Simulation summary

compound, symmetry, case, theory, basal-plane resistivity due to electron-phonon scattering at room temperature [μΩ·cm], 300 K lattice-scattering resistivity along c [μΩ·cm], λep, electron mean free path (EMFP) at room temperature [nm]
HfNb3CN3, P3m1, at the lattice parameters of HfZr3CN3, DFT (PBEsol), 58.65, 31.50, 0.553, 4.049